Calculated properties

PBEsol ΔSCF on r²SCAN+rVV10 geometries run on β-Si3N4(0001) surface with 6.0 NH2 and 6.0 NH groups per nm², N atom (in a molecule with no bond to the surface; bonded to 2 C and Si; accepting an H bond from N; one of 2 alike) of intact adsorbed SiH2(NEt2)2, θ = 0.67 nm⁻² (remark: not checked against measurements) finished: N 1s core-level BE shift referenced to N bonded to 2 C and Si in the isolated BDEAS precursor = -0.86 eV